Simulation summary

Al₂GaSc₂ (space group No. 38) | DFT-r2SCAN | average Bader volume of Sc 12.4 Å3 | average Bader volume of Ga 25.4 Å3 | average Bader volume of Al 20.8 Å3